Simulation summary

| compound | case | method | remark | A_iso(¹³⁹La) [MHz] | ¹³⁹La dipolar hyperfine term A_dip (A∥ = A_iso + 2A_dip) [MHz] |
|---|---|---|---|---|---|
| A-type La₂O₃ | F_O–N_O, charge -1, spin 1/2, on the O site with 6 La at a mean 2.73 Å and the O site with 4 La at a mean 2.39 Å, about Cs symmetry, nucleus: La with 1 N at 2.30 Å and 6 O at 2.38 to 2.83 Å, 6.69 Å from the atom with the most spin | HSE06 hybrid DFT | hardly checked against measurements for such a metal; this charge is never the stable one; the defect's images may have set the spin's place; the orbital term is left out, and may be large; the isotropic part lacks core polarization | 31.1 | -0.64 |